With r2SCAN, we obtain for SrCa5Ag6 [P2/m] an ε_2 at 0.5 eV excluding the intraband (Drude) term of 9.3, an ε_2 at 0.75 eV excluding the intraband (Drude) term of 3.5, an ε_2 at 1 eV excluding the intraband (Drude) term of 3.2, an ε_2 at 1.25 eV excluding the intraband (Drude) term of 4.4, an ε_2 at 1.5 eV excluding the intraband (Drude) term of 6.0 and an ε_2 at 2 eV excluding the intraband (Drude) term of 11.
Calculations on MnTeO2 [R-3m] with r²SCAN+U yield an O 2p orbital occupancy per atom of 5.1 and a centre of gravity of the occupied O 2p states with respect to the Fermi energy of -4.04 eV.